Simulation summary

Er-Ni-Ru compound ErNiRu (space group Imma)
functional: PBEsol+DMFT at 600 K with a fixed double counting
remark: 4f levels left out
proportion of states on the magnetic ions at the poorer edge of the DMFT band gap, defined as 0 if the gap is absent or set by a broad band: 0.00 %

LiMnO4 (space group P21/c), no spin
functional: r2SCAN+rVV10
modulus of elasticity in shear: 19.8 GPa
E-modulus: 50.8 GPa

tetragonal Fe2B
functional: r²SCAN
magnetic moment increase Δμ/μ under 1% tensile volumetric strain: 0.83 %

LiV3O3F7 (space group P1)
functional: derived from the RPA on the spins' coupling (on r2SCAN+U's orbitals)
remark: too small to rank the orders
EFM − E_AFM for the lowest antiparallel configuration (RPA): 4.8 meV per magnetic atom